Task: estimate the DFT (r2SCAN) result for Ba5Ga5Sb (P-6m2).
Answer: mean Bader charge (Ba) 1.10 e, mean Bader charge (Ga) -0.71 e and mean Bader charge (Sb) -1.94 e

Q: What does r²SCAN+rVV10 give for monoclinic RbY₅Se₈ (#12)?
A: The distance to the next valence band is 0.00 eV.

Task: estimate the DFT (r2SCAN) result for tetragonal KScS₄ (#125).
Answer: mean Bader charge (K) 0.82 e, mean Bader charge (Sc) 1.84 e and mean Bader charge (S) -0.67 e

Task: estimate the r²SCAN shifted to the HSE06 gap result for monoclinic Sr₃AtO₇ (#8).
Answer: theoretical onset above band gap 0.56 eV, onset of direct absorption at 10 per μm 3.23 eV, direct absorption at 589 nm 0.00 per μm and efficiency of an ideal solar cell 0.5 μm thick by direct absorption 7.8 %

Task: estimate the DFT (r2SCAN) result for monoclinic Cu₂HgSiTe₂S₂ (#5).
Answer: elastic constant (C11) 99.9 GPa, elastic constant (C12) 52.6 GPa, elastic constant (C13) 40.6 GPa, elastic constant (C22) 87.4 GPa, elastic constant (C23) 52.7 GPa and elastic constant (C33) 92.5 GPa

Q: What does hybrid DFT (HSE06) give for C15H15FN2OS (Cc)?
A: The theoretical band gap is 3.3 eV.

Q: What does DFT (r2SCAN) give for monoclinic Cs₂Pd(N₃)₄ (#14)?
A: The electron effective mass is 12.00 electron masses.

Task: estimate the DFT (r2SCAN) result for tetragonal MgTaPd₆ (#123).
Answer: nearest neighbours (Pd–Pd) 2.74 Å, nearest neighbours (Ta–Pd) 2.74 Å and nearest neighbours (Mg–Pd) 2.79 Å

Task: estimate the DFT (r2SCAN) result for trigonal Ba₃NpP₂N₆ (#164).
Answer: formation energy -1.1 eV per atom

Task: estimate the DFT (r2SCAN) result for rhombohedral Mg₃Rh₄Ga (#166).
Answer: bulk modulus 148 GPa

Task: estimate the DFT (r2SCAN) result for orthorhombic YZr₂Ga (#63).
Answer: formation energy -0.4 eV per atom

Task: estimate the DFT (r2SCAN) result for Zr2FeRh (P4/mmm).
Answer: permittivity at 633 nm (ε1) 0.81 and permittivity at 633 nm (ε2) 18

Q: What does r²SCAN+rVV10 give for triclinic C₁₁H₁₅N₅O₂ (#2)?
A: The electrons per atom (filled shells, C 2p) is 2.6, the band centre from the valence band top (filled shells, C 2p) is -5.40 eV, the electrons per atom (filled shells, H 1s) is 0.7, the band centre from the valence band top (filled shells, H 1s) is -5.75 eV, the electrons per atom (filled shells, O 2p) is 4.7 and the band centre from the valence band top (filled shells, O 2p) is -4.25 eV.

Task: estimate the r²SCAN+rVV10 result for monoclinic C₁₀H₂₁NO₃ (#4).
Answer: electrons per atom (filled shells, N 2p) 2.5 and band centre from the valence band top (filled shells, N 2p) -6.29 eV

Task: estimate the DFT (r2SCAN) result for orthorhombic Ba₅Sr (#65).
Answer: electrons per atom (filled shells, Ba 5p) 6.0 and band centre from the Fermi level (filled shells, Ba 5p) -14.70 eV

Q: What does DFT (r2SCAN) give for hexagonal GdAgGe (#189)?
A: The mean Bader charge (Gd) is 1.54 e, the mean Bader charge (Ag) is -0.42 e and the mean Bader charge (Ge) is -1.11 e.